compound & space group & case & functional & remark & result \\
\hline
cubic O7 W1 Zn4 & F$\bar{4}$3m & ε$_{biax}$ = -1% in the (111) plane & LDA & - & mean in-plane normal stress in the tension-positive convention -2.404 GPa \\
tetragonal Ca1 O6 Sr1 Ti2 & I$\bar{4}$2m & ε$_{biax}$ = -3.6% in the (001) plane & r²SCAN+D3(BJ)-ATM & - & theoretical E$_{g}$ 2.81 eV \\
cubic Li5 O8 V4 & F$\bar{4}$3m & - & SevenNet-l3i5 (machine-learned potential) & not the ground state & average volume per atom 9.3 Å3/atom \\
tetragonal Ga2 In1 N4 Y1 & I$\bar{4}$ & - & PET-OMat-S+D3(BJ) (machine-learned potential) & - & average volume per atom 14.0 Å3/atom \\